zincblende InSb, substitutional tantalum impurity at the indium site by r²SCAN+rVV10 → Q_Bader(Ta), q = +2 1.19 e, Q_Bader(Ta), q = +1 1.12 e, Q_Bader(Ta), q = 0 1.02 e
cubic GaSb, substitutional tantalum impurity at the gallium site by r²SCAN+rVV10 → Q_Bader(Ta), q = +1 1.10 e, Q_Bader(Ta), q = 0 0.99 e
3C-SiC in F-43m, Ta on C's site by r2SCAN meta-GGA → Q_Bader(Ta), q = +3 1.13 e, Q_Bader(Ta), q = +2 0.47 e, Q_Bader(Ta), q = +1 0.09 e
2H-MoSe2 in P63/mmc, Ta on Mo's site by r²SCAN+rVV10 → Q_Bader(Ta), q = -1 1.61 e
alpha-AlF3 in R-3c, interstitial Ta by r2SCAN meta-GGA (remark: this charge state isn't settled) → Q_Bader(Ta), q = +3 2.29 e
zinc indium gallium oxide ZnInGaO4 in R3m, tantalum interstitial by r2SCAN meta-GGA (remark: this charge state isn't settled) → Q_Bader(Ta), q = +3 2.31 e
ceria (CeO2) in Fm-3m, interstitial Ta by r2SCAN meta-GGA (remark: this charge state isn't settled) → Q_Bader(Ta), q = +5 2.84 e, Q_Bader(Ta), q = +3 2.47 e, Q_Bader(Ta), q = +1 2.23 e
monoclinic HfO2 in P2_1/c, tantalum interstitial by r2SCAN meta-GGA → Q_Bader(Ta), q = +5 2.85 e, Q_Bader(Ta), q = +4 2.54 e, Q_Bader(Ta), q = +2 1.87 e, Q_Bader(Ta), q = +1 1.57 e, Q_Bader(Ta), q = 0 1.26 e, Q_Bader(Ta), q = -1 1.10 e
rutile TiO2 in P42/mnm, Ta on Ti's site by r2SCAN meta-GGA → Q_Bader(Ta), q = +1 3.07 e
rutile MgF2 in P42/mnm, Ta on Mg's site by r2SCAN meta-GGA → Q_Bader(Ta), q = +3 3.34 e, Q_Bader(Ta), q = +2 2.84 e, Q_Bader(Ta), q = +1 2.27 e, Q_Bader(Ta), q = 0 1.65 e
Ge-I, tantalum interstitial by r2SCAN meta-GGA (remark: this charge state isn't settled) → Q_Bader(Ta), q = +2 1.03 e
ordered Hf0.5Zr0.5O2 in Cmmm, substitutional tantalum impurity at the zirconium site by r2SCAN meta-GGA → Q_Bader(Ta), q = +1 3.07 e, Q_Bader(Ta), q = 0 2.68 e
α-Ga2O3, tantalum interstitial by r2SCAN meta-GGA → Q_Bader(Ta), q = +5 2.99 e, Q_Bader(Ta), q = +3 2.40 e
sinoite (Si2ON2), tantalum interstitial by r2SCAN meta-GGA (remark: this charge state isn't settled) → Q_Bader(Ta), q = +2 1.48 e
galena (PbS) in Fm-3m, interstitial Ta by r²SCAN+rVV10 → Q_Bader(Ta), q = +5 1.99 e
zincblende ZnSe, substitutional tantalum impurity at the zinc site by r2SCAN meta-GGA → Q_Bader(Ta), q = +3 1.92 e, Q_Bader(Ta), q = +2 1.74 e, Q_Bader(Ta), q = +1 1.51 e
α-quartz GeO2, substitutional tantalum impurity at the germanium site by r2SCAN meta-GGA → Q_Bader(Ta), q = +1 2.96 e, Q_Bader(Ta), q = -1 3.00 e
tetragonal BaTiO3 in P4mm, substitutional tantalum impurity at the titanium site by r2SCAN meta-GGA (remark: the perfect host is probably unstable at 0 K) → Q_Bader(Ta), q = +1 2.96 e
C40 MoSi2, tantalum interstitial by r2SCAN meta-GGA (remark: the guest may have taken a host atom's site; may be far off, from a poor partition) → Q_Bader(Ta), q = +1 0.87 e, Q_Bader(Ta), q = -1 0.92 e
cubic AlSb, substitutional tantalum impurity at the aluminum site by r²SCAN+rVV10 → Q_Bader(Ta), q = +2 1.20 e, Q_Bader(Ta), q = +1 1.13 e, Q_Bader(Ta), q = 0 1.01 e, Q_Bader(Ta), q = -1 0.68 e, Q_Bader(Ta), q = -2 0.37 e
FeSi-type RuSi, tantalum interstitial by r2SCAN meta-GGA (remark: the guest may have taken a host atom's site; may be far off, from a poor partition) → Q_Bader(Ta), q = +3 1.42 e, Q_Bader(Ta), q = +1 1.36 e, Q_Bader(Ta), q = 0 1.33 e
1T-HfS2 in P-3m1, interstitial Ta by r²SCAN+rVV10 → Q_Bader(Ta), q = +5 2.29 e, Q_Bader(Ta), q = +4 2.09 e, Q_Bader(Ta), q = +2 1.72 e, Q_Bader(Ta), q = +1 1.58 e, Q_Bader(Ta), q = 0 1.55 e
zincblende BN, tantalum interstitial by r2SCAN meta-GGA (remark: may be far off, from a poor partition) → Q_Bader(Ta), q = +3 2.29 e, Q_Bader(Ta), q = +2 2.20 e, Q_Bader(Ta), q = +1 2.07 e, Q_Bader(Ta), q = -1 1.22 e
cubic GaAs, substitutional tantalum impurity at the gallium site by r2SCAN meta-GGA → Q_Bader(Ta), q = +2 1.57 e, Q_Bader(Ta), q = +1 1.45 e, Q_Bader(Ta), q = 0 1.29 e